DFT results

| Compound | System | Method | Remark | Result |
|---|---|---|---|---|
| Ga substituting for As near the interface of Al₂O₃ with As-terminated GaAs(001) | 1.5 Å into the GaAs from interface 2, the lower As-terminated (001) face of GaAs against Al2O3, at a site bonded to 1 Al + 1 As + 2 Ga | HSE06 | one site in one model; a metastable level; includes a wider rearrangement of the stack; not converged with the cell's size; this method missed its lab check | (+1/0) charge transition level above the VBM of amorphous Al₂O₃ 3.99 eV; CTL (+1/0) depth below the a-Al₂O₃ CBM 1.45 eV |
| H_i near the a-Al₂O₃/a-SiO₂ interface | site in a-SiO₂ at 4.3 Å from interface no. 2, bound to 1 O in the +1 state and to 1 Si in the -1 state | TASK | one site in one model; a metastable level in HSE06; its rebonding leaves an atom further out short of a bond; the H stays a proton, with its electrons on the stack's own atoms; the same calculation in HSE06 missed its lab check | (0/-1) charge transition level above the VBM of amorphous Al₂O₃ 2.89 eV |
| an O vacancy near the interface of amorphous Al2O3 on β-Ga2O3(-201) | 5.0 Å into the amorphous Al2O3 from interface 1, at a site bonded to 3 Al | HSE06 | one site in one model; one charge is only metastable; a lower structure may be missing; this method missed its lab check | (+2/0) charge transition level above the VBM of amorphous Al₂O₃ 3.85 eV; CTL (+2/0) depth below the a-Al₂O₃ CBM 1.59 eV |
| N on O's site near the interface of amorphous Al2O3 on amorphous InGaZnO4 | 6.6 Å into the amorphous InGaZnO4 from interface 2, at a site bonded to 2 Ga + 1 In + 1 Zn | HSE06 | one site in one model; a metastable level; the glass itself may hold the carrier; includes a wider rearrangement of the stack; not converged with the cell's size; an unsure charge correction; its depth differs with its charge; this method missed its lab check | (+2/+1) charge transition level above the VBM of amorphous Al₂O₃ 1.86 eV; CTL (+2/+1) depth below the a-Al₂O₃ CBM 3.57 eV |